Crystal & Space group & Case & experimental value & Theory & Result \\
\hline
KLaTiO$_4$ & P4/nmm & (100) facet, 5.7 Å thick & - & PBEsol & conduction band minimum below the vacuum level 1.91 eV \\
CaCl$_2$ & R-3m & freestanding sheet, 3-layer-thick film & bulk CaCl2 (Pnnm): band gap = 10.5 eV (single crystal, XPS and quantum yield) & HSE06@PBE & calculated smallest direct gap 7.147 eV \\